At the MACE-MPA-0 (machine-learned potential) level, Sb$_3$Al$_3$P$_2$As$_4$ (space group Cm, No. 8) shows an arithmetic mean of the Voigt and Reuss shear moduli of 21.11 GPa, an E$_{VRH}$ of 55.99 GPa, a highest Γ-point phonon frequency of the simulation cell of 355.8 cm⁻¹, an isotropic Poisson ratio (VRH) of 0.326, a longitudinal wave velocity of the polycrystalline aggregate of 4.239 km/s and a transverse wave speed c$_T$ in a polycrystalline solid of 2.152 km/s. According to MACE-MPA-0 (machine-learned potential), Y$_3$SbP$_2$ (space group Immm, No. 71) has an arithmetic mean of the Voigt and Reuss shear moduli of 50.52 GPa, an E$_{VRH}$ of 124.5 GPa, a highest Γ-point phonon frequency of the simulation cell of 263.5 cm⁻¹, an YSb–YP mixing energy (Fm-3m endmembers as reference) of 55.14 meV per atom, an isotropic Poisson ratio (VRH) of 0.233 and a longitudinal wave velocity of the polycrystalline aggregate of 5.403 km/s. According to GFN1-xTB (tight binding), SiC$_3$ (space group Imm2, No. 44) has an arithmetic mean of the Voigt and Reuss shear moduli of 207.6 GPa, an E$_{VRH}$ of 506.3 GPa, a ΔE$_{mix}$ vs. P63/mmc Si and P63/mmc C of 503.9 meV per atom, an isotropic Poisson ratio (VRH) of 0.219, an estimated Vickers hardness (empirical correlation) of 31.35 GPa and a longitudinal wave velocity of the polycrystalline aggregate of 13.46 km/s. According to PBEsol, InGa$_4$PSb$_4$ (space group Cm, No. 8) (remark: doubtful) has an arithmetic mean of the Voigt and Reuss shear moduli of 30.58 GPa, an E$_{VRH}$ of 77.05 GPa, an isotropic Poisson ratio (VRH) of 0.260, an estimated Vickers hardness (empirical correlation) of 4.617 GPa, a longitudinal wave velocity of the polycrystalline aggregate of 4.161 km/s and a transverse wave speed c$_T$ in a polycrystalline solid of 2.370 km/s. At the PET-OMat-S (machine-learned potential) level, FeCo$_2$Zn (space group P4/mmm, No. 123) shows an arithmetic mean of the Voigt and Reuss shear moduli of 75.51 GPa, an E$_{VRH}$ of 196.7 GPa, an elastic stiffness constant C$_{11}$ of 226.6 GPa, an elastic stiffness constant C$_{12}$ of 147.1 GPa, an elastic stiffness constant C$_{13}$ of 137.7 GPa and an elastic stiffness constant C$_{33}$ of 199.7 GPa. At the PET-OMat-S (machine-learned potential) level, ScHf$_2$ZrN (space group Cmcm, No. 63) shows an arithmetic mean of the Voigt and Reuss shear moduli of 62.02 GPa, an E$_{VRH}$ of 156.3 GPa, a highest Γ-point phonon frequency of the simulation cell of 559.4 cm⁻¹, a ScZr$_3$N–ScHf$_3$N mixing energy (Cmcm endmembers as reference) of -10.84 meV per atom, an isotropic Poisson ratio (VRH) of 0.260 and a longitudinal wave velocity of the polycrystalline aggregate of 4.615 km/s. According to MACE-MPA-0 (machine-learned potential), Al$_4$PAs$_3$ (space group Pm, No. 6) has an arithmetic mean of the Voigt and Reuss shear moduli of 34.66 GPa, an E$_{VRH}$ of 91.71 GPa, a highest Γ-point phonon frequency of the simulation cell of 374.7 cm⁻¹, an isotropic Poisson ratio (VRH) of 0.323, an estimated Vickers hardness (empirical correlation) of 5.234 GPa and a longitudinal wave velocity of the polycrystalline aggregate of 6.328 km/s. According to SevenNet-l3i5+D3(BJ) (machine-learned potential), CeZrO$_2$S$_2$ (space group R3m, No. 160) has an arithmetic mean of the Voigt and Reuss shear moduli of 16.76 GPa, an E$_{VRH}$ of 44.91 GPa, an elastic stiffness constant C$_{11}$ of 118.8 GPa, an elastic stiffness constant C$_{12}$ of 33.12 GPa, an elastic stiffness constant C$_{13}$ of 25.85 GPa and an elastic stiffness constant C$_{33}$ of 50.49 GPa. According to PBEsol, Ga5As4Sb (space group Imm2) has an arithmetic mean of the Voigt and Reuss shear moduli of 38.75 GPa and an E$_{VRH}$ of 96.84 GPa. At the PBE level, BaSrCa$_2$F$_8$ (space group P2/m, No. 10) shows an arithmetic mean of the Voigt and Reuss shear moduli of 31.40 GPa, an E$_{VRH}$ of 82.72 GPa, a highest Γ-point phonon frequency of the simulation cell of 356.1 cm⁻¹, a BaCaF$_4$–SrCaF$_4$ mixing energy (R-3m endmembers as reference) of 5.080 meV per atom, an isotropic Poisson ratio (VRH) of 0.317 and a longitudinal wave velocity of the polycrystalline aggregate of 5.455 km/s. At the SevenNet-0 (machine-learned potential) level, Ca$_3$Ag$_3$As$_2$P (space group P-62m, No. 189) shows an arithmetic mean of the Voigt and Reuss shear moduli of 22.02 GPa, an E$_{VRH}$ of 58.58 GPa, an elastic stiffness constant C$_{11}$ of 82.84 GPa, an elastic stiffness constant C$_{12}$ of 41.04 GPa, an elastic stiffness constant C$_{13}$ of 43.45 GPa and an elastic stiffness constant C$_{33}$ of 97.95 GPa. According to SevenNet-l3i5 (machine-learned potential), LaLuY2O6 (space group Pm) has an arithmetic mean of the Voigt and Reuss shear moduli of 39.73 GPa, an E$_{VRH}$ of 108.0 GPa, a highest Γ-point phonon frequency of the simulation cell of 569.9 cm⁻¹, a LaYO$_3$–LuYO$_3$ mixing energy (P2/m endmembers as reference) of 5.281 meV per atom, an isotropic Poisson ratio (VRH) of 0.360 and a longitudinal wave velocity of the polycrystalline aggregate of 5.159 km/s. According to MACE-MPA-0 (machine-learned potential), Fe2CoPt2Mn3 (space group C2/m) has an arithmetic mean of the Voigt and Reuss shear moduli of 72.24 GPa, an E$_{VRH}$ of 184.3 GPa and a highest Γ-point phonon frequency of the simulation cell of 248.3 cm⁻¹. At the MACE-MPA-0 (machine-learned potential) level, Hf$_2$ZrTiN$_4$ (space group Pmmm, No. 47) shows an arithmetic mean of the Voigt and Reuss shear moduli of 133.6 GPa, an E$_{VRH}$ of 344.1 GPa and an isotropic Poisson ratio (VRH) of 0.288. According to PET-OMat-S (machine-learned potential), GaAlNP (space group Pmn21) has an arithmetic mean of the Voigt and Reuss shear moduli of 60.51 GPa, an E$_{VRH}$ of 152.1 GPa, an isotropic Poisson ratio (VRH) of 0.257, an estimated Vickers hardness (empirical correlation) of 9.136 GPa, a longitudinal wave velocity of the polycrystalline aggregate of 7.012 km/s and a transverse wave speed c$_T$ in a polycrystalline solid of 4.013 km/s. According to MACE-MPA-0 (machine-learned potential), FeCo$_2$Ni (space group P4/mmm, No. 123) has an arithmetic mean of the Voigt and Reuss shear moduli of 78.97 GPa, an E$_{VRH}$ of 205.9 GPa, an elastic stiffness constant C$_{11}$ of 241.3 GPa, an elastic stiffness constant C$_{12}$ of 154.2 GPa, an elastic stiffness constant C$_{13}$ of 143.8 GPa and an elastic stiffness constant C$_{33}$ of 211.7 GPa. According to SevenNet-l3i5+D3(BJ) (machine-learned potential), Bi$_2$InSbS$_2$Te$_4$ (space group Pm, No. 6) has an arithmetic mean of the Voigt and Reuss shear moduli of 16.36 GPa, an E$_{VRH}$ of 42.45 GPa, a highest Γ-point phonon frequency of the simulation cell of 183.5 cm⁻¹, a BiSbSTe$_2$–BiInSTe$_2$ mixing energy (R3m endmembers as reference) of -14.43 meV per atom and an isotropic Poisson ratio (VRH) of 0.298. According to PBE, Zr$_3$Te$_2$S (space group R32, No. 155) (remark: doubtful: differences from other cells or methods may come from unequal k-meshes, smearings or other settings) has an arithmetic mean of the Voigt and Reuss shear moduli of 59.54 GPa and an E$_{VRH}$ of 150.0 GPa. At the EAM (force field) level, Ni$_3$Al$_4$ (space group C2/m, No. 12) shows an arithmetic mean of the Voigt and Reuss shear moduli of 41.99 GPa and an E$_{VRH}$ of 114.1 GPa. According to PBEsol, MgSiO$_3$ (space group C2/m, No. 12) has an arithmetic mean of the Voigt and Reuss shear moduli of 69.46 GPa and an E$_{VRH}$ of 183.6 GPa. In experiments on MgSiO3 (bridgmanite, Pnma), the shear modulus is 184.2 GPa. In experiments on MgSiO3 (phase not stated), the Young's modulus is 90 GPa (ceramic). According to LDA, Mg2SeS (space group Cm) has an arithmetic mean of the Voigt and Reuss shear moduli of 15.68 GPa, an E$_{VRH}$ of 42.92 GPa, an isotropic Poisson ratio (VRH) of 0.369, a longitudinal wave velocity of the polycrystalline aggregate of 5.234 km/s, a transverse wave speed c$_T$ in a polycrystalline solid of 2.385 km/s and a Debye characteristic temperature from elastic data of 277.3 K. According to PET-OMat-S+D3(BJ) (machine-learned potential), Bi$_2$InSbSe$_6$ (space group Cm, No. 8) has an arithmetic mean of the Voigt and Reuss shear moduli of 18.87 GPa, an E$_{VRH}$ of 48.44 GPa, a highest Γ-point phonon frequency of the simulation cell of 192.0 cm⁻¹ and an isotropic Poisson ratio (VRH) of 0.284. According to MACE-MPA-0 (machine-learned potential), ThCo$_2$As$_2$ (space group P4/nmm, No. 129) has an arithmetic mean of the Voigt and Reuss shear moduli of 61.20 GPa, an E$_{VRH}$ of 161.8 GPa, an elastic stiffness constant C$_{11}$ of 234.3 GPa, an elastic stiffness constant C$_{12}$ of 91.31 GPa, an elastic stiffness constant C$_{13}$ of 119.5 GPa and an elastic stiffness constant C$_{33}$ of 233.8 GPa. At the PET-OMat-S+D3(BJ) (machine-learned potential) level, WMo3S6Se2 (space group Pm) shows an arithmetic mean of the Voigt and Reuss shear moduli of 35.52 GPa, an E$_{VRH}$ of 88.03 GPa and an isotropic Poisson ratio (VRH) of 0.239.